Calculations on Pmc21 MgZnO2 doped with 2.6×10^21 cm^-3 Zr on Mg sites (12.5% substitution) (ordered alloy, charge-neutral dopants repeated periodically, cell at the pristine-host r2SCAN lattice, dopant site symmetry m (Cs), spin-orbit omitted) with TASK on r2SCAN geometries (remark: not checked against measurements; the host is distorted throughout the cell; another form is close in energy, and other methods may prefer it) yield a computed mean energy of the second-lowest impurity band in the gap (above the valence band edge) of 3.46 eV, a computed bottom of the second-lowest impurity band in the gap (above the valence band edge) of 2.95 eV, a computed top of the second-lowest impurity band in the gap (above the valence band edge) of 3.63 eV, a filling of the second-lowest impurity band in the gap of 100 %, a share on Zr of the second-lowest impurity band in the gap of 13 % and a share on Zr's neighbors of the second-lowest impurity band in the gap of 17 %.